First-principles data

Q: What does optB88-vdW give for a neutral Se-on-Te antisite defect (SeTe) in ordered YTe0.5Se0.5 (space group P4mm) (32-atom cell, from the pure elements) (remark: doubtful: it includes the strain energy of another functional's geometry)?
A: The defect formation energy is -1.05 eV.

Task: estimate the optPBE-vdW result for the (110) surface of BaTiO3 (space group C2/c) (15.1 Å film) (remark: doubtful: it includes the strain energy of another functional's geometry).
Answer: surface energy σ 0.57 J/m²

Task: estimate the DFT-LDA result for a neutral Mo-on-Zr antisite defect (MoZr) in Zr2MoGe6 (space group C222) (36-atom cell).
Answer: D(E) averaged from about 0.4 eV below to about 0.4 eV above E_F 0.360 states/eV per atom

Q: What does GGA-PBEsol give for Ti2CPb (space group C2/m)?
A: The D(E) averaged from about 0.4 eV below to about 0.4 eV above E_F is 0.606 states/eV per atom, the arithmetic mean of the Voigt and Reuss shear moduli is 60.71 GPa, the E_VRH is 157.0 GPa, the ν (Hill average) is 0.293, the polycrystalline P-wave velocity is 4.934 km/s and the aggregate shear-wave velocity V_S is 2.671 km/s.

Task: estimate the GGA-PBEsol result for Sb-site Cd (CdSb) in Nb5Ge2Sb (space group Fmmm) (1 in 4).
Answer: D(E) averaged from about 0.4 eV below to about 0.4 eV above E_F 0.502 states/eV per atom

Q: What does GGA-PBEsol give for MnFe4Ni (space group Amm2)?
A: The calculated band gap is 0.00 eV.

Q: What does r²SCAN give for Se-site Sb (SbSe) (next to 1 Ta and 2 W) in a sheet of TaWS2Se2 (1 in 12)?
A: The substitutional energy is 2.02 eV.

Task: estimate the r²SCAN+rVV10 result for O-site N (NO) (next to 3 Al and 1 Mg) in ordered MgGa0.5Al1.5O4 (space group R3m) (1 in 32).
Answer: calculated max. energy gap near E_F 2.492 eV and calculated E_gap (HOMO-LUMO) 1.198 eV